Simulation summary

bixbyite indium sesquioxide (space group Ia-3), F in an interstitial position adjacent to a Ga-for-In substitution (F_i–Ga_In), charge 0, spin 1/2, on the In site with 6 O at a mean 2.18 Å, about C1 symmetry, nucleus: In with 1 F at 2.14 Å and 6 O at 2.15 to 2.27 Å, 2.24 Å from the atom with the most spin by PBEsol on HSE06 geometries (remark: the isotropic part lacks core polarization) -> Fermi contact hyperfine parameter a of ¹¹⁵In -57.2 MHz, anisotropic ¹¹⁵In hyperfine interaction constant b (A∥ = a + 2b) -0.89 MHz
InGaZnO4 (space group P2/m), Al on Zn's site next to Li on Zn's site, Ga and Zn ordered in rows, charge +1, spin 1/2, about C1 symmetry, nucleus: In with 6 O at 2.15 to 2.26 Å, 3.12 Å from the atom with the most spin by DD-PBE0 on HSE06 geometries (remark: the isotropic part lacks core polarization) -> Fermi contact hyperfine parameter a of ¹¹⁵In -15.3 MHz, anisotropic ¹¹⁵In hyperfine interaction constant b (A∥ = a + 2b) -0.53 MHz
InP (indium(III) phosphide), Na-for-In substitution (Na_In), charge -1, spin 1/2, about C3v symmetry, nucleus: In with 4 P at 2.50 to 2.58 Å, 5.17 Å from the atom with the most spin, mean of 6 alike by PBEsol on HSE06 geometries (remark: the isotropic part lacks core polarization) -> Fermi contact hyperfine parameter a of ¹¹⁵In -7.85 MHz, anisotropic ¹¹⁵In hyperfine interaction constant b (A∥ = a + 2b) -0.25 MHz
rutile stannic oxide (space group P42/mnm), In-for-Sn substitution adjacent to an In-for-Sn substitution (In_Sn–In_Sn), charge -1, spin 1/2, about Cs symmetry, nucleus: In with 6 O at 2.09 to 2.25 Å, part of the defect, 2.25 Å from the atom with the most spin by DD-PBE0 on HSE06 geometries (remark: the isotropic part lacks core polarization) -> Fermi contact hyperfine parameter a of ¹¹⁵In -54.6 MHz, anisotropic ¹¹⁵In hyperfine interaction constant b (A∥ = a + 2b) -1.85 MHz